Ta8Ni in I4/mmm, (110) surface, 13.5 Å film; HSE06 hybrid DFT; work function Φ 4.93 eV
orthorhombic In1 Ti2 in Cmcm, No. 63, (010) face, 14.4 Å thick layer; DFT (PBEsol); work function Φ 4.18 eV